Calculations on CoFe3NbSc (space group R3m, No. 160) with revTPSS yield a calculated energy band gap of 0.00 eV.
Calculations on Sc2Mn2Se5 (space group I4/mmm, No. 139) with r2SCAN+rVV10 yield an atomic volume of 22.7 Å³/atom.
Calculations on Fe3CrAs3 (space group P63/mmc, No. 194) with r2SCAN+rVV10 yield a formation energy of -0.09 eV/atom.
Calculations on Mn2SiTe4 (space group Pnma, No. 62) with r2SCAN+rVV10 yield a formation energy of -0.34 eV/atom.
Calculations on a (001)-oriented VOsNa2O6 surface (space group C2/m, No. 12) with DFT (r2SCAN) yield a surface energy per unit area of 0.94 J/m².
With r2SCAN+U, we obtain for VCo2O5 (space group C2/m, No. 12) an atomic volume of 13.0 Å³/atom.
With PBEsol+DMFT at 600 K with a fixed double counting, we obtain for NiSc2Ti3N6 (space group C2/m) (double counting: fixed, bands: pbesol, kelvin: 600) a relative DMFT spectral weight of the magnetic ions at the poorer gap edge (taken as 0 for no gap or a gap set by a wide band) of 0.00 %.
With r2SCAN+rVV10, we obtain for IrV2O7 (space group P21/c) a volumetric mass density of 6.61 g/cm3, a ΔE vs. competing phases of 19 meV per atom, an E_coh per atom of 5.77 eV/atom and a density of states at the Fermi energy of 0.17 per eV per atom.
Calculations on AuV3Ba (space group P4/nmm, No. 129) with DFT (r2SCAN) yield a volumetric mass density of 7.47 g/cm3, a ΔE vs. competing phases of 54 meV per atom, an E_coh per atom of 4.16 eV/atom and a density of states at the Fermi energy of 1.15 per eV per atom.
Calculations on SnZnO (space group P3m1, No. 156) with r2SCAN+rVV10 yield a formation energy of -1.02 eV/atom.
With DFT (r2SCAN), we obtain for OsTlO3 (space group P63/mmc, No. 194) a bulk modulus of 117 GPa.
Calculations on Ca3WInAs5 (space group P1) with DFT (r2SCAN) yield an atomic volume of 25.1 Å³/atom.
With DFT (r2SCAN), we obtain for Hf7Si (space group Fmmm, No. 69) a magnetization M of 0.00 Bohr magnetons per atom.
Calculations on NaBO2 (space group I-42d, No. 122) with hybrid DFT (HSE06) yield a calculated smallest direct gap of 8.43 eV.
Calculations on InScSb2 (space group Pc, No. 7) with r2SCAN+rVV10 yield a formation energy of -0.61 eV/atom.
With DFT (r2SCAN), we obtain for YCuS2 (space group P21/c) a magnetization M of 0.00 Bohr magnetons per atom.
Calculations on AuMoAsS (space group P3m1, No. 156) with r2SCAN+rVV10 yield a magnetization M of 0.00 Bohr magnetons per atom.
With DFT (r2SCAN), we obtain for the (001) surface of LaThCo4B4 (space group P4/mmm) (no spin) an electron work function of 2.02 eV.
Calculations on B6Sb (space group R-3m, No. 166) with r2SCAN+rVV10 yield a formation energy of 0.00 eV/atom.
With r2SCAN+U, we obtain for Sr3Cu2WO9 (space group P-3m1) a magnetization M of 0.00 Bohr magnetons per atom.
Calculations on Ag5Nb3 (space group P4/nmm, No. 129) with DFT (r2SCAN) yield an atomic volume of 17.6 Å³/atom.
Calculations on PtAg4Se3 (space group P-1, No. 2) with r2SCAN+rVV10 yield a formation energy of -0.15 eV/atom.
With DFT (r2SCAN), we obtain for CoTi2Zr (space group Cmcm, No. 63) a formation energy of -0.16 eV/atom.
With DFT (r2SCAN), we obtain for SiO2 (space group I-42d, No. 122) a shear modulus G of 32 GPa and a modulus of elasticity in tension of 68 GPa. In experiments on SiO2 (amorphous), the shear modulus is 31.5 GPa (fused silica fibre). In experiments on SiO2 (amorphous, vitreous silica), the Young's modulus is 72 GPa.